Computed values

L12 IrMn₃
functional: DFT (r2SCAN)
magnetisation with non-collinear order allowed: 0.00 T
stabilisation of the most favourable collinear or non-collinear magnetic structure with respect to FM: 465 meV per magnetic atom

Fe₉(OH)₂₇·5H₂O (P1)
functional: r2SCAN+U+rVV10
magnetisation with non-collinear order allowed: 0.00 T
stabilisation of the most favourable collinear or non-collinear magnetic structure with respect to FM: 115 meV per magnetic atom

Fe₂Mo₂O₉ (Cmc2₁)
functional: r2SCAN+U
magnetisation with non-collinear order allowed: 0.00 T
net magnetic moment per magnetic atom with unconstrained spin directions: 0.00 μB

MnO₂Sr (P3m1)
functional: r2SCAN+U
magnetisation with non-collinear order allowed: 0.00 T
net magnetic moment per magnetic atom with unconstrained spin directions: 0.00 μB

KBa2SrCrTiRu2O12 (Cmme)
functional: DFT (r2SCAN)
magnetisation with non-collinear order allowed: 0.09 T
net magnetic moment per magnetic atom with unconstrained spin directions: 0.60 μB

BiLi₃MnTe (R-3m)
functional: r2SCAN+rVV10
magnetisation with non-collinear order allowed: 0.00 T
net magnetic moment per magnetic atom with unconstrained spin directions: 0.00 μB

AlFeLi₂Mn₄O₈ (Cc)
functional: r2SCAN+U
magnetisation with non-collinear order allowed: 0.00 T
net magnetic moment per magnetic atom with unconstrained spin directions: 0.00 μB

Fe₂GeLi₄Mn₉O₁₆ (P-4m2)
functional: r2SCAN+U
magnetisation with non-collinear order allowed: 0.18 T
net magnetic moment per magnetic atom with unconstrained spin directions: 0.56 μB

CsTlFe2O4 (P1)
functional: r2SCAN+rVV10
magnetisation with non-collinear order allowed: 0.00 T
net magnetic moment per magnetic atom with unconstrained spin directions: 0.00 μB

Fe(OH)₃·H₂O (R3)
functional: r2SCAN+U+rVV10
magnetisation with non-collinear order allowed: 0.00 T
net magnetic moment per magnetic atom with unconstrained spin directions: 0.00 μB

AlCu₃LaO₁₂Tc₃ (R-3)
functional: r2SCAN+U
magnetisation with non-collinear order allowed: 0.11 T
net magnetic moment per magnetic atom with unconstrained spin directions: 0.34 μB

Cu₉Fe₃Mg₈O₂₇Sb₄ (P1)
functional: r2SCAN+U
magnetisation with non-collinear order allowed: 0.04 T
net magnetic moment per magnetic atom with unconstrained spin directions: 0.74 μB

Mn₅O₈Zn₃ (P6₃mc)
functional: r2SCAN+U
magnetisation with non-collinear order allowed: 0.14 T
stabilisation of the most favourable collinear or non-collinear magnetic structure with respect to FM: 103 meV per magnetic atom

indium manganite (P6₃cm)
functional: r2SCAN+U
magnetisation with non-collinear order allowed: 0.00 T
net magnetic moment per magnetic atom with unconstrained spin directions: 0.00 μB

BaFe₆K₂O₁₁ (P4bm)
functional: r2SCAN+U
magnetisation with non-collinear order allowed: 0.00 T
stabilisation of the most favourable collinear or non-collinear magnetic structure with respect to FM: 307 meV per magnetic atom

AlCu₃O₁₂Tc₃Y (R-3)
functional: r2SCAN+U
magnetisation with non-collinear order allowed: 0.14 T
net magnetic moment per magnetic atom with unconstrained spin directions: 0.41 μB

MgMn₃O₄ (P-43m)
functional: r2SCAN+U
magnetisation with non-collinear order allowed: 0.00 T
net magnetic moment per magnetic atom with unconstrained spin directions: 0.00 μB

MnFe (P4/mmm)
functional: DFT (LDA)
magnetisation with non-collinear order allowed: 0.61 T
stabilisation of the most favourable collinear or non-collinear magnetic structure with respect to FM: 206 meV per magnetic atom

GeMn₂Ni (I-4m2)
functional: DFT (r2SCAN)
magnetisation with non-collinear order allowed: 0.00 T
stabilisation of the most favourable collinear or non-collinear magnetic structure with respect to FM: 203 meV per magnetic atom

Fe₁₅O₂₄Sc (R-3)
functional: r2SCAN+U
magnetisation with non-collinear order allowed: 0.00 T
stabilisation of the most favourable collinear or non-collinear magnetic structure with respect to FM: 123 meV per magnetic atom

Mo₄O₁₄Tc (R-3m)
functional: r2SCAN+U
magnetisation with non-collinear order allowed: 0.00 T
net magnetic moment per magnetic atom with unconstrained spin directions: 0.00 μB

copper(II) orthovanadate (R-3m)
functional: r2SCAN+U
magnetisation with non-collinear order allowed: 0.00 T
net magnetic moment per magnetic atom with unconstrained spin directions: 0.00 μB

CuFeIn₂O₅ (P-6m2)
functional: r2SCAN+U
magnetisation with non-collinear order allowed: 0.00 T
net magnetic moment per magnetic atom with unconstrained spin directions: 0.00 μB

Cu₃InO₁₂Tc₃Y (R-3)
functional: r2SCAN+U
magnetisation with non-collinear order allowed: 0.20 T
stabilisation of the most favourable collinear or non-collinear magnetic structure with respect to FM: 157 meV per magnetic atom